DFT results

At the HSE06-D3(BJ)//r2SCAN+rVV10 with a ωB97M-V cluster correction level, the etch step (*O)2Si(CH3)2 + HF(g) → (*O)SiF(CH3)2 + *OH (HF breaking the Si-O back bond) on a-SiO$_{2}$ (4.1 Si-CH$_{3}$/nm²) (1.45 nm² slab cell, reaction at the Si with starting bonds of 1.64 and 1.65 Å to O and 1.84 and 1.85 Å to C, of which the 1.65 Å one is cleaved) (remark: not checked against measurements; one patch of a glass that a learned potential made; one site of one small amorphous model) shows a reactant adsorption energy (negative if bound) of -0.39 eV.

According to r2SCAN+rVV10, a surface Cu atom (bonded to 9 Cu, and to Cl of the adsorbate; 0.1 Å above the adsorbate-free surface's top heavy atom) beside intact adsorbed SiMe3Cl on bare Cu(111) (coverage 1.14 per nm²) has a Cu-Cu bond length (min) of 2.53 Å, a length of the longest copper–copper bond of 2.54 Å and a Cu–Cl bond length to the adsorbate of 2.64 Å.

According to DD-RSH-CAM, a Cl-on-O substitution in tetragonal PbTiO$_{3}$ in P4mm, #99 (site 1b, first coordination shell 1 × Ti, average site–Ti distance 1.76 Å) has a shortest Cl–Ti bond length, q = +1 of 2.40 Å, a magnitude of the Cl displacement from its lattice site for defect charge +1 of 0.02 Å, a shortest Cl–Ti bond length, q = 0 of 2.36 Å and a magnitude of the Cl displacement from its lattice site for defect charge 0 of 0.03 Å.

At the rev-vdW-DF2//r2SCAN+rVV10 level, hexafluoroacetylacetone (enol) adsorbed on bare Si(100), with buckled dimers (p(2×2)) (molecularly adsorbed at 0.85 per nm²) (remark: the same calculation in r2SCAN+rVV10 missed its lab check) shows an energy of adsorption, negative when adsorption is favorable of -2.76 eV.

At the r2SCAN+rVV10 level, an isolated slab with 8 metal-atom layers built from bulk P21/c ZrO$_{2}$ in the (-101) orientation (with 5 adsorbed H$_{2}$O per face in a 35 Å² surface unit cell) (remark: not checked against measurements) shows a total energy referenced to the bulk monoclinic (P21/c) crystal and isolated H$_{2}$O molecules at T = 0 K of -249.9 meV per cation.

At the r²SCAN level, an In atom (bonded to 5 O; to 4 O without the defect; 3.06 Å from the defect) at interstitial H (charge +1; as a hydroxyl; nearest metals Zn at 2.6 Å, Zn at 2.6 Å and In at 3.1 Å) in InGaZnO$_{4}$ in a low-density amorphous state at 4.75 g/cm³ (remark: such values missed their lab check, which had only other elements; a learned potential made the glass) shows a C_Q(¹¹⁵In) of -319 MHz and a η$_{Q}$ of 0.85.

At the ωB97M-V//ωB97X-D3(BJ) level, gaseous MoMeCl2 (name: dichloro(methyl)molybdenum) (remark: not checked against measurements) shows a VIE of 8.69 eV, an adiabatic ionization potential of 8.46 eV, an EA_v of 1.39 eV, an adiabatic electron affinity E$_{ea}$ of 2.11 eV and an anion VDE of 2.63 eV.

At the r2SCAN+rVV10//rev-vdW-DF2 level, CH$_{3}$C(CH)C(CH)CH$_{3}$* dissociation to CH$_{3}$C(C)C(CH)CH$_{3}$* + H* at the (10-11) surface of ruthenium (remark: not checked against measurements) shows a reaction energy with each species adsorbed separately of -0.70 eV.

At the ωB97M-V//r2SCAN+rVV10 level, the reaction O-TiCl3* + H2O → O-TiCl2(OH)* + HCl (co-reactant's ligand exchange; following O-H* + TiCl4 → O-TiCl3* + HCl; the grafted Ti is bonded to one O and one OH of the surface) on OH-terminated anatase TiO$_{2}$(001) with 4.7 terminal OH groups per nm² (surface cell area 1.28 nm²) (remark: r2SCAN+rVV10 missed its lab check on barriers; a higher saddle may lie on the way; the barrier may be largely the molecule's release from another site) shows an activation energy with respect to the adsorbed reactant of 0.99 eV and a TS energy vs. separated reactants of 0.00 eV.

At the scalar-relativistic PBE0 level, an isolated system of one neutral platinum atom and one neutral mercury atom (lowest state found, E(AB) − E(A) − E(B)) (remark: not checked against measurements) shows an E$_{int}$ at R = 0.45 Å of 8147.6 eV, an E$_{int}$ at R = 0.5 Å of 5648.3 eV, an E$_{int}$ at R = 0.6 Å of 2933.7 eV, an E$_{int}$ at R = 0.7 Å of 1642.0 eV, an E$_{int}$ at R = 0.8 Å of 958.9 eV and an E$_{int}$ at R = 0.9 Å of 579.2 eV.

According to LC-ωPBE, a near-interface C dangling bond with three Si neighbours at nitrided SiO$_{2}$ on the (0001) and (000-1) faces of 4H-SiC (0.9 Å into the 4H-SiC from interface 2, the C face, (000-1), of 4H-SiC against nitrided SiO2, total charge 0, reaction: C• + H2 → C-H + H) (remark: one path at one site in one model; the same calculation in HSE06 missed its lab check) has an E$_{a}$,fwd of 0.23 eV, a reverse barrier of 0.25 eV and a reaction energy ΔE$_{r}$ (E$_{FS}$ − E$_{IS}$) of -0.02 eV.

According to HSE06 on r2SCAN geometries, an In atom (bonded to 5 O at 2.07 to 2.33 Å) in In-Ga-Zn oxide (amorphous, 4:1:1 metal atomic ratio) (quenched structure 2, no defects) (remark: such values missed their lab check, which had only other elements; a learned potential made the glass) has a C_Q(¹¹⁵In) of -294 MHz.

At the scalar-relativistic r2SCAN level, an isolated system of one neutral tellurium atom and one neutral rhenium atom (lowest unrestricted SCF solution located) shows a ⟨S²⟩ at 0.9 Å of 0.76, a ⟨S²⟩ at 1 Å of 0.76, a ⟨S²⟩ at 1.1 Å of 0.76, a ⟨S²⟩ at 1.2 Å of 0.76, a ⟨S²⟩ at 1.3 Å of 0.75 and a ⟨S²⟩ at 1.4 Å of 0.75.

At the RPBE//rev-vdW-DF2 level, the reaction of adsorbed MoO$_{2}$Br$_{2}$ with adsorbed Zn to give adsorbed MoO$_{2}$Br and adsorbed ZnBr on Mo(110) pre-covered with 14.3 Zn atoms per nm² (1.12 nm² surface supercell) (remark: the barrier may be too low, as DFT didn't follow the whole path; DFT didn't follow the whole path) shows an activation energy E$_{a}$ (reference: reactants adsorbed separately) of 0.07 eV.

At the ωB97M-V//ωB97X-D3(BJ) level, the gas-phase dissociative electron attachment e⁻ + SnEtCl3 → SnCl3⁻ + C2H5 (remark: not checked against measurements) shows a thermochemical threshold E$_{th}$(0 K) of -1.32 eV.

At the HSE06 level, adjacent S vacancies in the same plane of free-standing monolayer 1T-SnS$_{2}$ (remark: the same atoms are lower as another defect; not checked against measurements) shows a neutral formation energy referenced to α-S of 3.20 eV, a formation energy at q = 0 under tin-rich conditions of 1.84 eV and a formation energy at q = 0 under sulfur-rich conditions of 3.20 eV.